Li2SiO3 in C2/m by r²SCAN → shear elastic modulus 118 GPa, Young's modulus 280 GPa
LiNbO3-type ZnGeO3 in R3c, #161 by r²SCAN → net spin moment 0.00 μ_B/atom
RuCoB2 in Cmcm, #63 by r2SCAN, with independent particles → thin-film extinction coefficient (k) at λ = 193 nm 1.97, refractive index n of the film at 193 nm 2.22
GaInAu2Te4 in Pccm, #49 by r²SCAN → ΔH_f -0.30 eV per atom
In5Te6 in C2/m, #12 by Eliashberg theory (on r2SCAN's linear response, with PBEsol's spin-orbit correction) → Sommerfeld coefficient γ (r2SCAN, SOC-corrected where applicable) 9.77 mJ/(mol K²), r2SCAN superconducting critical temperature from the anisotropic Eliashberg equations with any spin–orbit coupling (SOC) correction applied 0.4 K, λ 0.46, isotropic Eliashberg T_c 0.4 K, London magnetic penetration depth of the defect-free crystal (r2SCAN plus any SOC correction) 62 nm, intrinsic coherence length ξ_0 (r²SCAN, SOC-corrected where applicable) 1987 nm
K6O in P-3m1, #164 by r²SCAN → width of the energy window where the principal components of Re ε differ in sign 0.00 eV, CIELAB chroma 48, L* value 88, CIELAB a* -4, b* color value (+ yellow, − blue) 48, minimum principal-axis plasma energy ħω_p,min 1.80 eV
VSbO3 in R-3, #148 by r2SCAN+rVV10 → density 4.99 g cm⁻³, energy relative to the most stable decomposition products 37 meV atom⁻¹, E_coh 5.30 eV per atom
CsVW2N6 in I41/a by HSE06 → theoretical bandgap energy 2.35 eV